Within r2SCAN+rVV10, SbTeCl [P63mc] is found to have a calculated difference between the minimum direct gap and the fundamental band gap of the freestanding monolayer of 0.41 eV, a monolayer ionization potential of 6.30 eV, a vacuum potential step across an isolated monolayer of 1.24 eV, a calculated band gap increase from bulk to freestanding monolayer of 0.71 eV and a net sheet magnetisation of a free-standing layer of 0 μB per nm².
YBiTeSe2 [R3m] was studied in r2SCAN+rVV10, where its calculated difference between the minimum direct gap and the fundamental band gap of the freestanding monolayer equals 0.30 eV, its monolayer ionization potential equals 6.12 eV, its vacuum potential step across an isolated monolayer equals 1.56 eV, its calculated band gap increase from bulk to freestanding monolayer equals 0.40 eV and its net sheet magnetisation of a free-standing layer equals 0 μB per nm².
Within r2SCAN+rVV10, Li2CuTaTe4 [P222] is found to have a calculated difference between the minimum direct gap and the fundamental band gap of the freestanding monolayer of 0.37 eV, a monolayer ionization potential of 5.49 eV, a vacuum potential step across an isolated monolayer of 0.00 eV, a calculated band gap increase from bulk to freestanding monolayer of 0.19 eV and a net sheet magnetisation of a free-standing layer of 0 μB per nm².
Within rev-vdW-DF2, Pb2PoBr2 [R-3m] is found to have a calculated difference between the minimum direct gap and the fundamental band gap of the freestanding monolayer of 0.00 eV, a monolayer ionization potential of 6.39 eV, a vacuum potential step across an isolated monolayer of 0.00 eV, a calculated band gap increase from bulk to freestanding monolayer of 0.10 eV and a net sheet magnetisation of a free-standing layer of 0 μB per nm².
Within r2SCAN+rVV10, BiTeI [R3m] is found to have a calculated difference between the minimum direct gap and the fundamental band gap of the freestanding monolayer of 0.34 eV, a monolayer ionization potential of 5.99 eV, a vacuum potential step across an isolated monolayer of 0.39 eV, a calculated band gap increase from bulk to freestanding monolayer of 0.39 eV and a net sheet magnetisation of a free-standing layer of 0 μB per nm².
WMo2Se6 [P-62m] was studied in r2SCAN+D4, where its calculated difference between the minimum direct gap and the fundamental band gap of the freestanding monolayer equals 0.00 eV, its monolayer ionization potential equals 5.47 eV, its vacuum potential step across an isolated monolayer equals 0.00 eV, its calculated band gap increase from bulk to freestanding monolayer equals 0.13 eV and its net sheet magnetisation of a free-standing layer equals 0 μB per nm².
LiGeI3 [P3m1] was studied in r2SCAN+D4, where its calculated difference between the minimum direct gap and the fundamental band gap of the freestanding monolayer equals 0.00 eV, its monolayer ionization potential equals 6.56 eV, its vacuum potential step across an isolated monolayer equals 1.24 eV, its calculated band gap increase from bulk to freestanding monolayer equals -0.05 eV and its net sheet magnetisation of a free-standing layer equals 0 μB per nm².
Pb2SnIF5 [Cm] was studied in optB86b-vdW, where its calculated difference between the minimum direct gap and the fundamental band gap of the freestanding monolayer equals 0.37 eV, its monolayer ionization potential equals 6.04 eV, its vacuum potential step across an isolated monolayer equals 1.41 eV, its calculated band gap increase from bulk to freestanding monolayer equals 0.13 eV and its net sheet magnetisation of a free-standing layer equals 0 μB per nm².
SbAsP2Se6 [P1] was studied in vdW-DF-cx, where its calculated difference between the minimum direct gap and the fundamental band gap of the freestanding monolayer equals 0.26 eV, its monolayer ionization potential equals 5.34 eV, its vacuum potential step across an isolated monolayer equals 0.17 eV, its calculated band gap increase from bulk to freestanding monolayer equals 1.30 eV and its net sheet magnetisation of a free-standing layer equals 0 μB per nm².
CdI2-type magnesium iodide [P-3m1] was studied in r2SCAN+rVV10, where its calculated difference between the minimum direct gap and the fundamental band gap of the freestanding monolayer equals 0.47 eV, its monolayer ionization potential equals 6.74 eV, its vacuum potential step across an isolated monolayer equals 0.00 eV, its calculated band gap increase from bulk to freestanding monolayer equals 0.19 eV and its net sheet magnetisation of a free-standing layer equals 0 μB per nm².
PoTe2 [P-3m1] was studied in r2SCAN+rVV10, where its calculated difference between the minimum direct gap and the fundamental band gap of the freestanding monolayer equals 0.13 eV, its monolayer ionization potential equals 5.67 eV, its vacuum potential step across an isolated monolayer equals 0.00 eV, its calculated band gap increase from bulk to freestanding monolayer equals 0.70 eV and its net sheet magnetisation of a free-standing layer equals 0 μB per nm².
Sn2SeS3 [Pm] was studied in r2SCAN+rVV10, where its calculated difference between the minimum direct gap and the fundamental band gap of the freestanding monolayer equals 0.08 eV, its monolayer ionization potential equals 6.68 eV, its vacuum potential step across an isolated monolayer equals 0.18 eV, its calculated band gap increase from bulk to freestanding monolayer equals 0.11 eV and its net sheet magnetisation of a free-standing layer equals 0 μB per nm².
Within r2SCAN+rVV10, BeBrF [C2221] is found to have a calculated difference between the minimum direct gap and the fundamental band gap of the freestanding monolayer of 0.00 eV, a monolayer ionization potential of 7.62 eV, a vacuum potential step across an isolated monolayer of 0.00 eV, a calculated band gap increase from bulk to freestanding monolayer of 0.36 eV and a net sheet magnetisation of a free-standing layer of 0 μB per nm².
Within r2SCAN+U+rVV10, TiCl2F [P42/mmc] is found to have a calculated difference between the minimum direct gap and the fundamental band gap of the freestanding monolayer of 0.07 eV, a monolayer ionization potential of 6.76 eV, a vacuum potential step across an isolated monolayer of 0.00 eV, a calculated band gap increase from bulk to freestanding monolayer of -0.19 eV and a net sheet magnetisation of a free-standing layer of 7.2 μB per nm².
NbOBrF2 [Pc] was studied in r2SCAN+rVV10, where its calculated difference between the minimum direct gap and the fundamental band gap of the freestanding monolayer equals 0.12 eV, its monolayer ionization potential equals 8.06 eV, its vacuum potential step across an isolated monolayer equals 0.56 eV, its calculated band gap increase from bulk to freestanding monolayer equals 0.00 eV and its net sheet magnetisation of a free-standing layer equals 0 μB per nm².
thallium(I) sulfide [P-3m1] was studied in vdW-DF-cx, where its calculated difference between the minimum direct gap and the fundamental band gap of the freestanding monolayer equals 0.23 eV, its monolayer ionization potential equals 4.75 eV, its vacuum potential step across an isolated monolayer equals 0.00 eV, its calculated band gap increase from bulk to freestanding monolayer equals 1.39 eV and its net sheet magnetisation of a free-standing layer equals 0 μB per nm².
brucite magnesium hydroxide was studied in r2SCAN+rVV10, where its calculated difference between the minimum direct gap and the fundamental band gap of the freestanding monolayer equals 0.00 eV, its monolayer ionization potential equals 4.80 eV, its vacuum potential step across an isolated monolayer equals 0.00 eV, its calculated band gap increase from bulk to freestanding monolayer equals -1.19 eV and its net sheet magnetisation of a free-standing layer equals 0 μB per nm².
Within r2SCAN+rVV10, Nb2O2BrF5 [P1] is found to have a calculated difference between the minimum direct gap and the fundamental band gap of the freestanding monolayer of 0.06 eV, a monolayer ionization potential of 8.42 eV, a vacuum potential step across an isolated monolayer of 0.09 eV, a calculated band gap increase from bulk to freestanding monolayer of 0.12 eV and a net sheet magnetisation of a free-standing layer of 0 μB per nm².
ZrIBr [R-3m] was studied in r2SCAN+rVV10, where its calculated difference between the minimum direct gap and the fundamental band gap of the freestanding monolayer equals 0.60 eV, its monolayer ionization potential equals 3.76 eV, its vacuum potential step across an isolated monolayer equals 0.42 eV, its calculated band gap increase from bulk to freestanding monolayer equals 0.64 eV and its net sheet magnetisation of a free-standing layer equals 0 μB per nm².
Within rev-vdW-DF2, LaHBr2 [P63/mmc] is found to have a calculated difference between the minimum direct gap and the fundamental band gap of the freestanding monolayer of 0.11 eV, a monolayer ionization potential of 7.29 eV, a vacuum potential step across an isolated monolayer of 0.00 eV, a calculated band gap increase from bulk to freestanding monolayer of 0.15 eV and a net sheet magnetisation of a free-standing layer of 0 μB per nm².
potassium oxide [R-3m] was studied in vdW-DF3-opt2, where its calculated difference between the minimum direct gap and the fundamental band gap of the freestanding monolayer equals 0.22 eV, its monolayer ionization potential equals 2.12 eV, its vacuum potential step across an isolated monolayer equals 0.00 eV, its calculated band gap increase from bulk to freestanding monolayer equals -0.56 eV and its net sheet magnetisation of a free-standing layer equals 0 μB per nm².
Within r2SCAN+rVV10, SiAs2O5 [P-421m] is found to have a calculated difference between the minimum direct gap and the fundamental band gap of the freestanding monolayer of 0.00 eV, a monolayer ionization potential of 6.57 eV, a vacuum potential step across an isolated monolayer of 0.00 eV, a calculated band gap increase from bulk to freestanding monolayer of 0.86 eV and a net sheet magnetisation of a free-standing layer of 0 μB per nm².
Within r2SCAN+rVV10, Be(NH2)Br [C2221] is found to have a calculated difference between the minimum direct gap and the fundamental band gap of the freestanding monolayer of 0.00 eV, a monolayer ionization potential of 6.97 eV, a vacuum potential step across an isolated monolayer of 0.00 eV, a calculated band gap increase from bulk to freestanding monolayer of 0.30 eV and a net sheet magnetisation of a free-standing layer of 0 μB per nm².
Within r2SCAN+D4, WTeS [P63mc] is found to have a calculated difference between the minimum direct gap and the fundamental band gap of the freestanding monolayer of 0.34 eV, a monolayer ionization potential of 5.15 eV, a vacuum potential step across an isolated monolayer of 1.48 eV, a calculated band gap increase from bulk to freestanding monolayer of 0.58 eV and a net sheet magnetisation of a free-standing layer of 0 μB per nm².